First-principles data

r2SCAN shifted to the HSE06 gap predicts that neodymium heptatantalate (NdTa7O19) (space group P-6c2) has a real part of the refractive index at 589 nm with the electric field perpendicular to c of 2.19 and a refractive index at 589 nm for light polarized along c of 2.26.